Al2Si [P-3m1, No. 164] by rVV10 -> calculated energy band gap 0.00 eV
MgO3Sn [P2_1/m, No. 11], biaxial ε_∥ = -3%, (001) plane by r2SCAN+D3(BJ) -> min. optical phonon freq. at Γ (imag. as negative) 81.83 cm^-1
CuLiSc2Te4 [I-42m, No. 121] by SevenNet-0 (machine-learned potential) -> formation energy from the elements -0.88 eV per atom
BiS2SbTe [P2/m, No. 10] by optB86b-vdW -> electron effective mass 0.20 m_e
CGaTi3 [Cmcm, No. 63], -2.4% strain applied along the [001] axis by r2SCAN -> density of states within about 0.2 eV of the Fermi energy 0.618 states/eV per atom, E_strained − E_unstrained 7.991 meV per atom, uniaxial stress (+ tensile, − compressive) -7.673 GPa
AlBaF6 [Fm-3m, No. 225] by HSEsol (remark: without LO-TO splitting) -> highest optical phonon frequency at Γ 592 cm^-1
Nb4Se3S [P-6m2], at 5 GPa by HSE12s+SOC (remark: doubtful: the average over energy may be far from the value at the Fermi level itself, and can even change the other way) -> density of states within about 0.2 eV of the Fermi energy 0.409 states/eV per atom
Ag5Cu2 [C2/m, No. 12] by PBEsol (remark: without LO-TO splitting) -> highest optical phonon frequency at Γ 188 cm^-1
Be2S3Se2TeZn4 [Cm, No. 8] by r2SCAN -> cell volume per atom 20.2 Å3/atom
LaScIn2O6 [R-3] by PBEsol -> B_0 126 GPa
PtS2Se2Sn [Pm, No. 6], at 6 GPa by r2SCAN+D3(BJ) -> min. optical phonon freq. at Γ (imag. as negative) 100.7 cm^-1
CaRuSn [P4/nmm, No. 129] by rev-vdW-DF2 -> formation energy from the elements -0.27 eV per atom